DFT results

We ran DFT-r2SCAN on Ru-site Ni (NiRu) (next to 6 Ru and 8 Ti) in tetragonal Ru₃Ti₂Sc (space group P4/mmm) (on 1 of 12 sublattice sites) and found that its lattice parameter along the a axis is 3.097 angstrom, its lattice parameter c is 9.371 angstrom, its ⟨d_NN⟩ (dopant site, 14-fold coordination) is 2.842 angstrom and its volume change per atom is -0.256 %.
When monoclinic PtSn₂S₄Se₂ (space group Cm) is calculated with r²SCAN-L, the computed minimum direct band gap is 1.609 eV.
When rhombohedral Cd₃Mg₂SSe₄ (space group R3m) is calculated with DFT (LDA) (remark: doubtful: it includes the strain energy of another functional's geometry), the ΔH_f is -0.84 eV per atom.
We ran DFT-PBEsol on Si-site Ga (GaSi) in tetragonal SiO₂ (space group I-42d) (on 1 of 16 sublattice sites) and found that its net μ_spin per cell is 1 Bohr magnetons and its largest single-site spin moment (m_max) is 0.115 Bohr magnetons.
We ran AM05 on a neutral Al-on-Cu antisite defect (AlCu) in cubic Al₄CuNi₃ (space group Im-3m) (vs. pure elements, 32 atoms/cell) (remark: doubtful: it includes the strain energy of another functional's geometry) and found that its formation energy E_f is 1.07 eV.
When cubic Zr₃MgN (space group Pm-3m) is calculated with DFT-HSE06, the DOS within ~0.4 eV of E_F is 0.428 states/eV per atom.
We ran DFT-PBEsol on a neutral Ta vacancy in Fr2TlTaO4 (space group Imm2) (32-atom cell) and found that its computed widest gap in the density of states around E_F is 1.149 eV and its computed energy gap between occupied and unoccupied states is 1.149 eV.
We ran r²SCAN+D3(BJ)-ATM on a neutral Ti vacancy (VTi) in monoclinic TiLu₂MgO₆ (space group P2₁/c) (vs. pure elements, 40 atoms/cell) and found that its formation energy E_f is 16.06 eV.
We ran DFT-HSE06 on vanadium-site Fe (Fe_V) (site 3 of 3) in tetragonal RhV₃Ta₄ (space group P4/mmm) (on 1 of 12 sublattice sites) and found that its substitution energy E_sub is 0.64 eV.
When Tc-site Mn (MnTc) in cubic TcCa₂LiH₆ (space group Fm-3m) (on 1 of 4 sublattice sites) is calculated with TASK, the computed widest gap in the density of states around E_F is 2.254 eV and the computed energy gap between occupied and unoccupied states is 2.254 eV.
When the (110) surface of W5Mo (space group P4/mmm) (8.9 Å film) is calculated with DFT-PBEsol (remark: doubtful), the DOS within ~0.2 eV of E_F is 0.816 states/eV per atom.
We ran DFT-HSE06 on the (110) surface of AmP (space group Fm-3m) (11.9 Å film) and found that its DOS within ~0.2 eV of E_F is 0.259 states/eV per atom, its degree of spin polarisation around E_F is 99.92 % and its largest single-site spin moment (m_max) is 5.950 Bohr magnetons.
When monoclinic Mg₆S₅Se (010) (space group C2/m) (slab thickness = 11.1 Å) is calculated with DFT-HSE06, the computed minimum direct band gap is 2.681 eV.
We ran DFT-r2SCAN on Sc2PtPd (space group Fm-3m) and found that its DOS within ~0.2 eV of E_F is 0.598 states/eV per atom and its average electron speed at the Fermi level is 6.248 10⁵ m/s.
When In substituting for Sn in Sc4RuRh2Sn (space group R-3m) (1 in 4) is calculated with HISS, the DOS within ~0.4 eV of E_F is 0.337 states/eV per atom.
When alpha-B (10-11) (slab thickness = 12.0 Å) is calculated with DFT-HSE06 (remark: doubtful: it includes the strain energy of another functional's geometry), the surface energy is 2.68 J m⁻².
We ran optB86b-vdW on a neutral H vacancy (VH) in cubic HInO₂ (space group P2₁3) (supercell size: 64 atoms) and found that its net μ_spin per cell is 0.999 Bohr magnetons and its largest single-site spin moment (m_max) is 0.452 Bohr magnetons.
When monoclinic NbTaO₅ (space group C2/m) is calculated with DFT (LDA), the computed widest gap in the density of states around E_F is 1.639 eV and the computed energy gap between occupied and unoccupied states is 1.639 eV.
We ran DFT-r2SCAN on cubic In₄CdZn₃La₄Mg₄ (space group P-43m) and found that its ΔH_f is -0.42 eV per atom.
When As-site Sb (SbAs) (site 2 of 2) in monoclinic Sc₅As₄Se (space group C2/m) (on 1 of 12 sublattice sites) is calculated with DFT-r2SCAN, the DOS within ~0.4 eV of E_F is 0.231 states/eV per atom.
We ran HISS on a neutral Al vacancy (VAl) (site 1 of 2) in trigonal Al₂Cu₃Ti₅ (space group P3m1) (supercell size: 40 atoms) and found that its DOS within ~0.4 eV of E_F is 0.510 states/eV per atom.
When Sb substituting for Sn (site 3 of 3) in AuCuSn2 (space group P-1) (1 in 12) is calculated with r²SCAN+SOC (remark: doubtful: it includes the strain energy of another functional's geometry), the substitution energy E_sub is 0.18 eV.
We ran DFT-PBEsol on rhombohedral Co₉Y₂Lu (space group R-3m) and found that its volume per atom is 13.6 Å3/atom.
We ran DFT-HSE06 on tetragonal ReFeSr₂O₆ (100) (space group I4/m) (slab thickness = 5.5 Å) and found that its VBM depth below vacuum is 4.90 eV.